DFT results

Q: What does PBEsol ΔSCF on r2SCAN+rVV10 geometries give for a surface Ti atom (bonded to 5 N, and to C of the adsorbate; level with the adsorbate-free surface's top heavy atom) beside the adsorbed product of the step CoCp(CO)2 → Co(C5H5)(CO)* + CO* on pristine TiN(100) (coverage 0.86 per nm²) (remark: its lab check passed, but had no case like this; the product may have lower forms)?
A: The Ti 2p3/2 core-level shift with respect to the substrate line is -0.06 eV.